DFT results

In$_3$Ga$_2$AlP$_6$ in P3m1, trigonal was studied in PET-OMat-S+D3(BJ) (machine-learned potential), where its bulk modulus equals 72 GPa.
Within MACE-MPA-0 (machine-learned potential), Cs$_2$Sn$_2$Cl$_3$Br$_3$ in Cm, monoclinic is found to have a bulk modulus of 12 GPa.
Pb$_7$S$_4$Se$_3$ in R-3m, rhombohedral was studied in PET-OMat-S (machine-learned potential), where its bulk modulus equals 48 GPa.
Within LDA, HfTi$_3$N$_4$ in Pm-3m, cubic is found to have a bulk modulus of 305 GPa.